## La2MgPt4Zn3 intermetallic [P-4m2]
r2SCAN meta-GGA results
enthalpy of formation: -0.90 eV/atom

## Rb2Y2HfSe6 [C2/m]
r²SCAN+rVV10 results
enthalpy of formation: -1.90 eV/atom

## AgBiCuO4 [Imma]
r2SCAN meta-GGA results
enthalpy of formation: -0.67 eV/atom

## CeNiNpO6 [P-31c]
r²SCAN+U results
enthalpy of formation: -2.75 eV/atom

## Zr2RuIn intermetallic [P2/m]
r2SCAN meta-GGA results
enthalpy of formation: -0.48 eV/atom

## layered Li2Ti3O7
r2SCAN meta-GGA results
enthalpy of formation: -3.08 eV/atom

## La2MgSn [Fm-3m]
r2SCAN meta-GGA results
enthalpy of formation: -0.51 eV/atom

## C16H10FNOS [P-1]
r²SCAN+rVV10 results
enthalpy of formation: -0.04 eV/atom

## HfTaCAs [P63mc]
r2SCAN meta-GGA results
enthalpy of formation: -0.93 eV/atom

## thallium vanadium chloride TlVCl4 [I4_1/amd]
r²SCAN+U+rVV10 results
enthalpy of formation: -1.29 eV/atom

## K2Ti2O3Se2 [C2/m]
r2SCAN meta-GGA results
enthalpy of formation: -2.35 eV/atom

## K2CrPN4 [I-4]
r2SCAN meta-GGA results
enthalpy of formation: -0.60 eV/atom

## NaCuRhCl6 [C2/c]
r²SCAN+U results
enthalpy of formation: -1.06 eV/atom

## rubidium lanthanum yttrium telluride Rb3LaY2Te6 [C2/m]
r²SCAN+rVV10 results
enthalpy of formation: -1.68 eV/atom

## cesium sodium silver iodide CsNaAg2I4 [I222]
r²SCAN+rVV10 results
enthalpy of formation: -0.89 eV/atom

## BaIr3Si2 [P6/mmm]
r2SCAN meta-GGA results
enthalpy of formation: -0.73 eV/atom

## sodium mercury zirconium selenide Na2HgZrSe4 [P2/m]
r²SCAN+rVV10 results
enthalpy of formation: -1.15 eV/atom

## SrAg2Zn2 intermetallic [P4/nmm]
r2SCAN meta-GGA results
enthalpy of formation: -0.21 eV/atom

## iridium sulfide IrS2 [C2/m]
r2SCAN meta-GGA results
enthalpy of formation: -0.47 eV/atom
experiment: IrS2 (Pnma): formation enthalpy -138 kJ/mol

## gadolinium silver indium oxide GdAg2InO4 [P-3m1]
r2SCAN meta-GGA results
enthalpy of formation: -1.78 eV/atom

## Sr8MgCu2 intermetallic [C2/m]
r2SCAN meta-GGA results
enthalpy of formation: 0.06 eV/atom

## NaLiGe2Br6 [C2/c]
r²SCAN+rVV10 results
enthalpy of formation: -1.01 eV/atom

## Mo4Fe25 [I-43m]
r2SCAN meta-GGA results
enthalpy of formation: 0.14 eV/atom

## EuAuGe [Imm2]
r2SCAN meta-GGA results
enthalpy of formation: -0.81 eV/atom

## PrMo6Se8 [R-3]
r2SCAN meta-GGA results
enthalpy of formation: -0.86 eV/atom

## Mg3Rh3Ga [Cmmm]
r2SCAN meta-GGA results
enthalpy of formation: -0.57 eV/atom

## MgCu2Ga intermetallic [P6_3/mmc]
r2SCAN meta-GGA results
enthalpy of formation: -0.18 eV/atom

## hafnium manganese germanide HfMnGe [P-62m]
r2SCAN meta-GGA results
enthalpy of formation: -0.63 eV/atom

## 2H-CrSe2
r²SCAN+rVV10 results
enthalpy of formation: -0.54 eV/atom

## Mg8PtAg2 intermetallic [C2/m]
r2SCAN meta-GGA results
enthalpy of formation: -0.28 eV/atom

## Rb4HCl2F [P2/m]
r²SCAN+rVV10 results
enthalpy of formation: -1.91 eV/atom

## MgAg2Ga6 intermetallic [P6/mmm]
r2SCAN meta-GGA results
enthalpy of formation: 0.08 eV/atom